Calculated properties

Formula; Space group; Case; Method; Remark; Work function Φ [eV]
SrFeN2; P21/c; (110) surface, 8.8 Å film; DFT-HSE06; -; 2.01
SrNi2In2(110) surface; C2/m; thickness t = 11.4 Å; WC; -; 3.71
PrIr2Ge2(100) surface; P4/nmm; thickness t = 4.2 Å; DFT-PBEsol; -; 3.70
Au5Cu(10-10) surface; P-62m; thickness t = 4.2 Å; r2SCAN+SOC; doubtful; 5.31
YZnSn2; P4/nmm; (100) surface, 4.3 Å film; DFT-HSE06; -; 4.17
Zr4GeC2S(11-20) surface; P-6m2; thickness t = 6.7 Å; DFT-PBEsol; -; 3.18
ZrIrPtZn(100) surface; I-4m2; thickness t = 10.2 Å; MGGAC; -; 4.29
Sc4NS(010) surface; C2/m; thickness t = 5.0 Å; DFT-r2SCAN; -; 3.06